Calculated properties

Within DFT (r2SCAN), a Ga atom (bonded to 4 O; 3.68 Å from the defect) at an O vacancy holding one H (charge +1; as H on metal; the missing O was bonded to 2 In, 1 Ga and 1 Zn; nearest metals Ga at 1.6 Å, Zn at 2.0 Å, In at 2.2 Å, In at 2.6 Å and Zn at 3.3 Å) in amorphous InGaZnO4 generated with a cooling rate of 3 K/ps (remark: such values missed their lab check; a learned potential made the glass) is found to have a ⁷¹Ga quadrupolar coupling constant C_Q of -18.1 MHz and an asymmetry parameter η of the electric field gradient tensor of 0.27.